compound & symmetry & case & functional & calculated electronic band gap [eV] \\
\hline
Mg4YSc3Ir2 & Amm2 & -1.5% biaxial strain in the (010) plane & HSE06 & 0.00 \\